DFT results

RPBE//rev-vdW-DF2 run on the reaction SiBr2* → SiBr* + Br* on Si-terminated tetragonal MoSi2(112) finished: activation energy from the adsorbed reactant = 0.17 eV, TS energy vs. gas-phase reactant = -1.24 eV
DFT (r2SCAN) run on W interstitial in a-TaC, relaxed from the largest voids, mean over sites (remark: a learned potential made the glass) finished: QB(W) at the TS of the lowest-Ea hop = 0.87 e, W Bader volume in the transition state for the lowest-barrier migration hop = 15.5 Å³, magnetic moment of W at the saddle point of the jump with the lowest migration barrier = 0.0 Bohr magnetons, distance from W to its nearest atom at the easiest hop's saddle = 2.05 Å
r2SCAN-D4//ωB97X-D3(BJ) run on the gas-phase dissociation YCl3(OMe2) → YCl3 + Me2O (remark: not checked against measurements) finished: bond dissociation energy D_0 = 1.39 eV
DD-RSH-CAM run on rutile MgF₂ (P4₂/mnm, #136), F-site Si (remark: the host's gap may be too wide) finished: triple acceptor level (3−/2−) above Ev = 12.78 eV, triple acceptor level (3−/2−) below Ec = 1.43 eV
HSE06 (partly with r2SCAN force constants) + T-matrix and Boltzmann transport run on β-Si₃N₄ (P6₃/m, #176), Si-site Mg, charge -2, no free-carrier scattering, 1e20 defects/cm³, averaged over directions (remark: the same calculation in r2SCAN missed its lab check on dopants that give free carriers; the defect's scattering is probably a little low; this method makes the pure crystal's conductivity far too high) finished: phonon heat conductivity at a temperature of 200 K = 159 W/m-K, phonon heat conductivity at a temperature of 400 K = 81.5 W/m-K, phonon heat conductivity at a temperature of 600 K = 56.4 W/m-K
hybrid DFT (HSE06) run on diamond cubic Si (Fd-3m), interstitial Fe, net spin 3 μB at charge +1 and 2 μB at charge 0 (remark: this level is far from its measurements; from an extrapolated curve; such barriers missed their lab check, and real ones can be far lower) finished: classical hole-capture energy barrier from the crossing of the configuration-coordinate curves, initial charge 0 = 1.11 eV
HSE06 on r2SCAN+rVV10 geometries run on cation-anion co-doped ZrO₂ (Al on 3.12% of metal sites, F on 1.56% of anion sites) in the antipolar orthorhombic Pbca phase, stress-free, one quasi-random Zr31AlO63F cell (remark: not checked against measurements) finished: energy difference from the polar Pca2_1 phase, E − E(Pca2_1) = 6.1 meV per formula unit
rev-vdW-DF2//r2SCAN+rVV10 run on initially clean bixbyite In₂O₃(111) after adsorption of 5.1 HBr/nm², removal of one surface atom as H2O(g), 1.78 nm² cell (remark: not checked against measurements; a rebuilt layer, which a real surface needn't reach; an upper bound) finished: ΔE_rem (minimum over sites found, any ligands supplied by the surface) = 0.84 eV
transition-state theory on optB88-vdW//r2SCAN+rVV10 run on bare a-HfO₂, MoO2Cl2 adsorbed, 1.19 nm² cell, gas at 10 Pa (remark: not checked against measurements; one patch of a glass that a learned potential made) finished: log₁₀ of the equilibrium fractional surface coverage of the undissociated molecule at 250 °C, reactions excluded = 0.0
PBE0-D3(BJ)/SMD//B3LYP-D4 run on the aqueous reaction HF + GeHF2(GeH3) → GeF3(GeH3) + H2, undissociated molecules at 1 mol/L in pure water, no explicit solvent (remark: checked against only a few measurements; the continuum hydrates HF too weakly) finished: ΔG_rxn at 25 °C = -40.0 kJ/mol
a collision-limit estimate on ωB97M-V//PBE0-D3(BJ) run on gas-phase reaction SiEt4 → SiEt3 + Et (remark: not checked against measurements) finished: upper bound on log10(k∞/s⁻¹) at 200 °C = -20.7, upper bound on log10(k∞/s⁻¹) at 300 °C = -13.4, upper bound on log10(k∞/s⁻¹) at 400 °C = -8.3
ωB97M-V/SMD//B3LYP-D4 run on aqueous-phase reaction of H₃PO₄ with SiH₃–NHSiH₃ (hydrogen-rich nitride or polysilazane cluster model) that breaks the Si–N bond, 3 further explicit waters, etchant at 1 mol/L, direct path with no adduct (remark: this method missed its lab check) finished: G(reactant complex) − G(separated reactants) at 25 °C = 32.5 kJ/mol, activation free energy with respect to the isolated reactants at 25 °C (Si–O formation with Si–N scission) = 55.2 kJ/mol, product-complex free energy at 25 °C, referenced to the free reactants = -24.6 kJ/mol
LAK on r2SCAN geometries run on underdense amorphous InGaZnO₄ of density 5.24 g/cm³, Ga atom (bonded to 5 O; 3.09 Å from the defect) at interstitial H (charge -1; as H on metal; nearest metals Ga at 1.6 Å, In at 2.0 Å, Ga at 2.9 Å, Ga at 3.1 Å and Ga at 3.1 Å) (remark: such values missed their lab check; a learned potential made the glass; usually not the lowest form at this charge) finished: ⁷¹Ga QCC (C_Q) = 17.6 MHz
r2SCAN-D4//ωB97X-D3(BJ) run on dissociative (e,2e) reaction of gas-phase CO yielding C⁺ and atomic O (remark: not checked against measurements) finished: 0 K thermochemical threshold energy = 22.58 eV
ωB97M-V//r2SCAN+rVV10 run on Cl-passivated Si(001)-(2×1) with one Ge atom immediately below the reaction site, reaction H2(g) + Cl* → H* + HCl(g) (exchange with a surface group; the two bonds swap partners) at a surface Si atom, 2.36 nm² cell (remark: not checked against measurements) finished: activation barrier from the adsorbed state = 2.11 eV, ETS relative to separated reactants = 2.07 eV, activation energy of the reverse reaction starting from the adsorbed products = 1.48 eV
r2SCAN on rescaled PBEsol geometries run on Pt (Fm-3m, #225), free-standing 1.81 nm thick (111) film, 8 atomic layers finished: DOS at EF = 2.06 states/(eV atom)
ωB97M-V/SMD//B3LYP-D4 run on reaction in water in which HO₂⁻ retains its O–O bond while cleaving the Si–Ge bond of a SiH₂(GeH₃)-GeH₃ cluster used to model SiGe, 3 further explicit waters, etchant at 1 mol/L, associative path (remark: this method missed its lab check; ωB97M-V's barriers for Ge and SiGe are far above those from measured etch rates) finished: gas-phase electronic contribution to the activation free energy at 25 °C = -77.5 kJ/mol, solvation contribution to the Gibbs free energy of activation (implicit solvent, 25 °C) = 77.2 kJ/mol, zero-point vibrational energy (ZPVE) contribution to the Gibbs energy of activation at 25 °C = -10.0 kJ/mol, thermal enthalpy component of the free energy barrier at 25 °C = 2.6 kJ/mol, ΔG‡ − ΔH‡ at 25 °C (entropic term, −TΔS‡) = 44.4 kJ/mol
r2SCAN+rVV10 run on P21/c HfO₂ with 9.38% of the cations replaced by Zn, charge-balanced by O vacancies at 4.69% site concentration, stress-free, one quasi-random Hf29Zn3O61 cell finished: effective coordination number of zinc = 5.3, mean bond length of zinc atoms = 2.098 Å, effective coordination number of hafnium = 6.5, mean bond length of hafnium atoms = 2.115 Å, effective coordination number of oxygen = 3.4, mean bond length of oxygen atoms = 2.116 Å
optB88-vdW//rev-vdW-DF2 run on Al(N(CH₃)₂)(C₂H₅)₂ on the Al/Sc-terminated Al₃Sc(111) surface (remark: the same calculation in rev-vdW-DF2 missed its lab check on binding energies) finished: ΔG of adsorption at 200 °C and a pressure of 10 Pa, harmonic adsorbate model = -0.40 eV, ΔG of adsorption at 300 °C and a pressure of 10 Pa, harmonic adsorbate model = -0.08 eV, ΔG of adsorption at 400 °C and a pressure of 10 Pa, harmonic adsorbate model = 0.23 eV
ωB97X-D3(BJ) run on gaseous RuI2(CO)4⁺, doublet, rearranged, cation of: tetracarbonyldiiodoruthenium finished: shortest Ru–I distance = 2.671 Å, shortest Ru–C distance = 1.939 Å
r2SCAN+rVV10 run on Ir(111) with adsorbed PH₃ and no other surface species or termination layer, coverage 0.98 per nm², intact (remark: this method missed its lab check; at best metastable, as a reacted form is lower in r2SCAN+rVV10) finished: adsorbate binding energy Eb (more negative = stronger binding) = -2.10 eV
LAK on r2SCAN geometries run on non-crystalline In-Zn oxide of metal composition In:Zn = 2:1, In atom (bonded to 5 O; 2.97 Å from the defect) at interstitial H (charge -1; as H on metal; nearest metals Zn at 1.6 Å, Zn at 1.7 Å, In at 3.0 Å, Zn at 3.3 Å and In at 3.4 Å) (remark: such values missed their lab check, which had only other elements; a learned potential made the glass; usually not the lowest form at this charge) finished: indium-115 quadrupolar coupling C_Q = -232 MHz
DFT (r2SCAN) run on α-Ti, Ru–vacancy pair, in the lowest form on its migration path (remark: a rival form or path lies close; the same calculation in PBEsol missed its lab check) finished: relaxation volume = -13.1 Å³
RPBE run on lone Co adatom on an Au-doped Co(0001) surface (1/4 of top-layer sites substituted) (remark: the same calculation in r2SCAN+rVV10 missed its lab check on metal adatoms; the added element's arrangement is assumed) finished: adatom adsorption energy E_ads (gas-phase atom as zero, negative if bound) = -3.530 eV